First-principles data

[r2SCAN] non-crystalline Ga-Zn oxide of metal composition Ga:Zn = 2:1, O atom (bonded to 2 Ga and 1 Zn; 3.60 Å from the defect) at an O vacancy holding one H (charge -1; as H on metal; the missing O was bonded to 2 Ga and 1 Zn; nearest metals Ga at 1.4 Å, Zn at 1.5 Å, Ga at 2.1 Å, Zn at 3.1 Å and Ga at 3.3 Å) (remark: such values missed their lab check; a learned potential made the glass; metals trap two of the electrons, and in HSE06 such forms are almost never as stable as charge +1; the sign means little, as η is near 1): ¹⁷O quadrupole coupling C_Q (eQV_zz/h) = -5.39 MHz, η_Q = 0.94
[PBEsol on HSE06 geometries] amorphous Al2O3 on an amorphous In3GaZn2O8 substrate, O vacancy with added N (charge +1; 5.2 Å into the amorphous Al2O3 from the interface; nearest its centre are N at 0.0 Å, O at 1.5 Å and Al at 1.9 Å) in a stack (remark: atoms' shifts narrowly missed their lab check; one small model of the interface; includes a wider rearrangement of the stack): defect-induced initial-state ΔE_B(Al 2p) for one atom at a distance of 3.2 Å from the defect center = 0.54 eV, defect-induced initial-state ΔE_B(O 1s) for one atom at a distance of 3.3 Å from the defect center = 0.36 eV, defect-induced initial-state ΔE_B(Al 2p) for one atom at a distance of 3.4 Å from the defect center = 0.16 eV
[LC-ωPBE-D3(BJ)/SMD//B3LYP-D4] aqueous-phase reaction between HF and Si(OH)3(OHf(OH)3) producing Si(OH)4 and HfF(OH)3, 1 mol dm⁻³ in pure water, undissociated forms, no explicit solvent (remark: checked against only a few measurements; the continuum hydrates HF too weakly): reaction free energy at 25 °C = -40.0 kJ/mol
[r2SCAN+rVV10] free-standing (100) slab of nonpolar orthorhombic (Pbcn) Hf0.5Zr0.5O2 with 6 cation layers, Miller indices referred to a 4.9 × 5.7 × 5.2 Å cell, alternating Hf and Zr planes, 1 H2O adsorbed per 30 Å² cell on each surface (remark: not checked against measurements; sensitive to the arrangement of H; the k-mesh can miss a band edge): electron affinity from the bulk CBM, averaged over both surfaces = 1.98 eV
[PBEsol] L21 AlScCu2 (remark: not checked against measurements): ballistic conductance per unit area across the (001) plane = 0.586 ×10¹⁵ S/m², ballistic conductance per unit area across the (110) plane = 0.610 ×10¹⁵ S/m², ballistic conductance per unit area across the (111) plane = 0.652 ×10¹⁵ S/m², ⟨G/A⟩ in the ballistic limit, averaged over all plane normals = 0.620 ×10¹⁵ S/m²
[PBE0-D3(BJ)//ωB97X-D3(BJ)] gas-phase dissociative ionization e⁻ + HfF2(NMe2) → HfF(NMe2)⁺ + F + 2 e⁻ (remark: not checked against measurements): thermochemical threshold at 0 K = 13.11 eV
[rev-vdW-DF2] dissociation of adsorbed O3 into adsorbed O2 and O on O-precovered Rh(111) (9.9 O atoms per nm²), A = 1.01 nm² (remark: the saddle has no imaginary mode on a rigid slab; the layer rearranges into a higher form than its reference, and a lower one may exist; the search may have missed a lower arrangement of the layer): oxygen–oxygen distance in the transition structure (bond being broken) = 1.93 Å, net atomic Bader charges summed over the adsorbate in the transition state = -0.69 e, ZPE correction to the forward barrier = 0.00 eV
[ωB97M-V/C-PCM//B3LYP-D4] aqueous cleavage of the Si-O bond of Si(OSiH3)2(OH)-OSiH3 (a cluster model of SiO2) by water (helped by acetic acid), associative attack at 1 molar etchant, with 3 more water molecules included explicitly (remark: this method missed its lab check; the change with temperature is unreliable): log10(k_Eyring/s⁻¹) per bond at 80 °C with 1 mol/L etchant = -2.3